According to anisotropic Eliashberg theory in PBEsol, the Ti-Mn-Al compound Ti2Mn3Al (P63/mmc) has a superconducting temperature by anisotropic Eliashberg theory of 0.4 K.
In experiments on Nb3Si (P42/n), the superconducting temperature is 0.3 K (Ti3P type). At the anisotropic Eliashberg theory in PBEsol level, tetragonal Nb3Si shows a superconducting temperature by anisotropic Eliashberg theory of 0.3 K.